Computed values

Crystal, Space group, System, Method, Remark, Result
aqueous cleavage of the Si-N bond of Si(OH)3-NHSiH3 (a cluster model of silicon nitride) by HO2⁻ (keeping its O-O bond), -, "plus 3 explicit H2O, etchant conc. 1 M, proceeding associatively", ωB97M-V/C-PCM//B3LYP-D4, "this method missed its lab check; in ωB97M-V/SMD it lies below a neighboring minimum, so is no barrier from that side", G(TS4) − G(separated reactants) for Si-N cleavage at 25 °C 12.1 kJ/mol
amorphous indium gallium zinc oxide with an atomic ratio of In:Ga:Zn = 4:1:1, -, "O atom (bonded to 3 In; to 2 In and 1 Ga without the defect; 3.55 Å from the defect) at interstitial H (charge +1; as a hydroxyl; nearest metals In at 2.7 Å, In at 2.7 Å, In at 2.8 Å, In at 3.0 Å and In at 3.1 Å)", LAK on r²SCAN geometries, such values missed their lab check; a learned potential made the glass; the structure isn't a minimum in HSE06; includes a lasting rearrangement of the glass, ¹⁷O C_Q 3.96 MHz
gas-phase reaction Cu(C5Me5) → Cu + C5Me5, -, -, a collision-limit estimate on ωB97M(2)//PBE0-D3(BJ), not checked against measurements, log10 of the upper limit to the high-pressure-limit rate constant (s⁻¹) at 200 °C -5.4; log10 of the upper limit to the high-pressure-limit rate constant (s⁻¹) at 300 °C -1.4; log10 of the upper limit to the high-pressure-limit rate constant (s⁻¹) at 400 °C 1.4
one Ag atom on free-standing monolayer h-BN with a four-atom hole (one N and its three neighbours), -, -, rev-vdW-DF2 on r²SCAN+rVV10 geometries, not checked against measurements; leaving the opening costs more, energy barrier for passing through the monolayer from the landing site 0.03 eV
adatom of titanium on the C54 TiSi₂(111) surface that ends in a plane of silicon, -, "top atoms shifted to the lowest form found in the cut's own cell, with a the shortest axis and c the longest", RPBE + transition-state theory with r²SCAN vibrations, the same calculation in r2SCAN missed its lab check on pure metals' adatoms; a lower path may exist; the path runs obliquely to this direction, "log10 of the in-plane defect diffusivity perpendicular to [1̄10] in cm²/s at 300 °C -15.1; log₁₀ δD (surface mass transport, cm³/s, 100 °C, across [1̄10], stoichiometric) -40.8; log₁₀ δD (surface mass transport, cm³/s, 300 °C, across [1̄10], stoichiometric) -30.2; log₁₀ δD (surface mass transport, cm³/s, 400 °C, across [1̄10], stoichiometric) -27.2"
Ga dangling bond (backed by three N) with added Cl near the interface of Al2SiO5 on GaN(0001), -, "depth 0.8 Å in the GaN, Ga-polar (0001) face against Al₂SiO₅, interface 1", HISS, "one site in one model; the site was built around H, so may be tight; a lower structure may be missing; the passivant also bonds to other atoms; not checked against measurements", "energy of reaction for passivation, with the atomic chemical potential fixed by Cl₂ molecules and EF at the centre of the GaN band gap (negative if energy is released) 0.04 eV; passivation reaction energy (negative if exothermic) from HCl, releasing 1/2 H2 (Fermi level at mid-gap of GaN) 1.06 eV"
gas-phase dissociation NbF4(NHMe)⁻ → NbF3(NHMe)⁻ + F, -, -, ωB97M-V//ωB97X-D3(BJ), not checked against measurements, 0 K dissociation energy 5.98 eV
tetragonal perovskite barium titanate, -, Ba-site As, r2SCAN, the perfect host is probably unstable at 0 K, "d_min(As–O), q = +3 1.77 Å; As displacement from the ideal lattice site, charge state +3 1.37 Å; d_min(As–O), q = +2 1.85 Å; As displacement from the ideal lattice site, charge state +2 1.12 Å; d_min(As–O), q = +1 1.83 Å; As displacement from the ideal lattice site, charge state +1 0.95 Å"
gaseous ZnMe2, -, name: dimethylzinc, PBE0-D3(BJ)//ωB97X-D3(BJ), not checked against measurements, IE_ad 8.81 eV
rhombohedral strontium subnitride (Sr₂N), R3̄m, -, PBEsol, "without dispersion, so weakly bound layers or chains may lie too far apart", a (hexagonal axes) 3.791 Å; c-axis length of the hexagonal unit cell 20.657 Å
"Zn-Nb co-doped h-BN-like GaN (25% Zn, 12.5% Nb of cation sites), constrained to be planar", -, "zero pressure, one Ga₃₀Zn₁₂Nb₆N₄₈ SQS", PBEsol, not checked against measurements, lattice parameter a 3.356 Å; lattice constant c 4.717 Å
wurtzite-structure AlN with an overall cation-site La fraction of 8.33% and the dopants placed only in every other basal plane, -, unstrained single-domain Al₄₄La₄N₄₈ supercell, r2SCAN, the same calculation in r2SCAN+rVV10 missed its lab check, "33 component of the piezoelectric strain tensor d 4.6 pm/V; 31 component of the piezoelectric strain tensor d -2.1 pm/V; 15 component of the piezoelectric strain tensor d -4.9 pm/V; piezoelectric strain coefficient d33,f of a laterally clamped film, along c 3.38 pm/V"
amorphous In-Ga-Zn oxide (In:Ga:Zn = 2:1:3), -, "Zn atom (bonded to 4 O; 3.88 Å from the defect) at an O vacancy holding one H (charge +1; as H on metal; the missing O was bonded to 1 In, 1 Ga and 2 Zn; nearest metals Ga at 1.8 Å, Zn at 2.0 Å, Zn at 2.4 Å, In at 2.6 Å and Zn at 3.5 Å)", r2SCAN, such values missed their lab check; a learned potential made the glass, QCC C_Q for Zn-67 29.6 MHz; η (EFG) 0.47
wurtzite AlN, P63mc, "interstitial H, charge 0, spin 1/2, about C3v symmetry, nucleus: Al with 4 N at 1.89 to 1.90 Å, 2.45 Å from the atom with the most spin, mean of 3 alike", r²SCAN on HSE06 geometries, this charge is never the stable one, ²⁷Al quadrupolar coupling constant 1.38 MHz; site spin magnetisation (Voronoi-cell integration) -0.001 electrons
"InGaZnO₄ (amorphous, low density, 5.53 g/cm³)", -, "O atom (bonded to 1 In, 1 Ga and 1 Zn; 3.20 Å from the defect) at an O vacancy holding one H (charge +1; as H on metal; the missing O was bonded to 1 In, 1 Ga and 1 Zn; nearest metals Zn at 1.9 Å, In at 2.1 Å, Ga at 2.7 Å, Zn at 3.4 Å and Zn at 3.4 Å)", r2SCAN, "not checked against measurements; a learned potential made the glass; includes a lasting rearrangement of the glass; without the cell's charged background, about 0.2 eV higher per unit of positive charge; with the core hole its sign may differ", "O 1s binding energy shift in the initial-state approximation, relative to the O mean in the pristine film 0.04 eV; change in the atom's initial-state O 1s binding energy on introducing the defect 0.12 eV"
silyl-transfer reaction TiF₄ + SiH₄ → Ti(SiH₃)F₃ + HF in the gas phase, -, -, ωB97M-V//ωB97X-D3(BJ), not checked against measurements, ΔH‡(298 K) relative to separated reactants on the singlet surface 210.2 kJ/mol